DFT results

Task: estimate the RPBE result for NH2 adsorbed on bare ZrN(100) (coverage 0.73 per nm², intact) (remark: the program warned about an electronic state).
Answer: shortest bond from adsorbate N to surface Zr 2.42 Å